{"formula": "monoclinic hafnium oxide", "case": "silicon incorporated on the hafnium sublattice complexed with lutetium incorporated on the hafnium sublattice (Si_Hf–Lu_Hf)", "xc": "r²SCAN", "binding energy of the complex (energy released on pairing) for (Lu_Hf-Si_Hf)^{0} from Lu_Hf^{-1} + Si_Hf^{+1} [eV]": 0.59, "binding energy of the complex (energy released on pairing) for (Lu_Hf-Si_Hf)^{-1} from Lu_Hf^{-1} + Si_Hf^{0} [eV]": 0.34}
{"formula": "monoclinic zirconia", "sg": "#14", "case": "strontium incorporated on the zirconium sublattice complexed with calcium incorporated on the zirconium sublattice (Sr_Zr–Ca_Zr)", "xc": "r²SCAN", "binding energy of the complex (energy released on pairing) for (Ca_Zr-Sr_Zr)^{-4} from Ca_Zr^{-2} + Sr_Zr^{-2} [eV]": -0.63}
{"formula": "alpha-Al2O3", "sg": "R-3c", "case": "Ga on Al's site next to Zn on Al's site", "xc": "HSE", "binding energy of the complex (energy released on pairing) for (Ga_Al-Zn_Al)^{+1} from Ga_Al^{0} + Zn_Al^{+1} [eV]": 0.04, "binding energy of the complex (energy released on pairing) for (Ga_Al-Zn_Al)^{0} from Ga_Al^{0} + Zn_Al^{0} [eV]": 0.01, "binding energy of the complex (energy released on pairing) for (Ga_Al-Zn_Al)^{-1} from Ga_Al^{0} + Zn_Al^{-1} [eV]": 0.01}
{"formula": "monoclinic ordered Hf0.5Zr0.5O2", "sg": "#7", "case": "strontium incorporated on the hafnium sublattice complexed with aluminum incorporated on the zirconium sublattice (Sr_Hf–Al_Zr), an ordered alloy", "xc": "HSE", "remark": "the host may rearrange around Al_Zr–Sr_Hf(0); the host may rearrange around Al_Zr(+1); the host may rearrange around Sr_Hf(+2)", "binding energy of the complex (energy released on pairing) for Fermi level at the host's own trapped hole's level [eV]": 0.68}